Computed values

Calculations on a Σ9(114) grain boundary in Mo, second form, with its roomy atom taken out and its tight atom taken out with LDA (VASP, on a learned potential's structure, mesh ang: 32) yield an energy of segregation per defect of -3.00 eV and an EGB of 2.173 J m⁻². Calculations on a roughened (001) Si/SiO2 interface with arsenic diffusing along the Si²⁺-NH-Si⁴⁺ linkage (NH in place of oxygen, across #6, Si-O-Si = 132°) with HSE06 (CP2K, on relaxed structures, arrangements: 3, mesh: 1, test path: True) yield an energy barrier for the hop of 1.67 eV.